First-principles data

According to r2SCAN+rVV10, the noncentrosymmetric orthorhombic Pca2₁ polymorph of ZrO2 ((101) thin film, -1% biaxial misfit strain, collective polarization reversal passing through the tetragonal structure) (remark: this method missed its lab check; real films switch at far lower fields) has an intrinsic coercive field for forward switching, from the steepest slope of the energy path of 11.0 MV/cm and an ideal coercive field from the steepest point of the switching energy profile, backward of 11.0 MV/cm. At the PBEsol level, aluminum-doped Hf0.75Zr0.25O2 in the polar Pca2_1 phase, Al on 6.25% of cation sites with compensating V_O on 1.56% of O sites (unstressed, one Hf23Zr7Al2O63 SQS, uniform polarization inversion, SA-type oxygen displacement across the cation planes, Pbcm structure on the path) (remark: the same calculation in r2SCAN+rVV10 missed its lab check; real films switch at far lower fields) shows an intrinsic coercive field for forward switching, from the steepest slope of the energy path of 18.1 MV/cm and an ideal coercive field from the steepest point of the switching energy profile, backward of 16.2 MV/cm.